Calculated properties

WC gives the (100) surface of ruthenium nickel silicide (RuNiSi<sub>2</sub>) (space group No. 4) (4.6 Å film) (remark: doubtful: it includes the strain energy of another functional's geometry) a surface energy of 2.63 J/m².